First-principles data

[rSCAN] rhombohedral SnCdAsSb (R3m, No. 160): calculated bandgap energy = 0.00 eV
[GGA-PBEsol] tetragonal ZnPdHfSi2 (I-4m2, No. 119) (remark: without LO-TO splitting): maximum zone-center phonon frequency (no LO-TO splitting) = 552 cm-1
[r²SCAN] tetragonal AuPt5 (P4/mmm, No. 123), -2.4% biaxial strain parallel to (001): calculated bandgap energy = 0.00 eV
[B1WC] rhombohedral NaScTe2 (R3m, No. 160), fixed ScAgTe2 cell: calculated minimum direct energy gap = 2.392 eV
[SevenNet-0 (machine-learned potential)] cubic In3RuBa (Pm-3m, No. 221): Hill shear modulus = 15.46 GPa, VRH Young's modulus = 43.11 GPa, elastic stiffness coefficient c11 = 121.0 GPa, elastic stiffness coefficient c12 = 41.05 GPa, elastic stiffness coefficient c44 = 7.15 GPa, isotropic Poisson ratio (VRH) = 0.394
[r2SCAN+rVV10] orthorhombic MoTiW2Se8 (Pmm2, No. 25), [010], [100] shear strain component = +1.5%: frequency of the lowest Γ-point optical mode (negative values denote imaginary frequencies) = 21.51 cm-1
[HSE03] rhombohedral Tl3AsSe3 (R3m, No. 160), 1 GPa: calculated minimum direct energy gap = 0.973 eV; vs observed: Tl3AsSe3 (R3m) at ambient pressure: band gap 1.3 eV
[GGA-PBEsol] monoclinic Hg4Mg2Se5S (Cm, No. 8), +1.5% (100) biaxial strain, out-of-plane dimension fixed (remark: without LO-TO splitting): maximum zone-center phonon frequency (no LO-TO splitting) = 315 cm-1